First-principles data

La8AgCu2 in C2/m, no. 12, (110) facet, 14.9 Å thick film
functional: PBEsol
work function: 2.76 eV

RuRh, (10-11) film, about 9 Å thick ({20-21} on the underlying hexagonal axes), with Co for the outermost Rh
functional: PBEsol
work function: 4.66 eV

Zr3Ag5, film with its surfaces parallel to the (110) planes, about 7 Å thick, with zinc in place of the outermost silver
functional: HSE06
work function: 3.94 eV

YCo2BGe, film with its surfaces parallel to the (100) planes, ~7 Å thick, indexed on the ordered crystal's axes, outermost Co replaced by Cu
functional: PBEsol
work function: 3.61 eV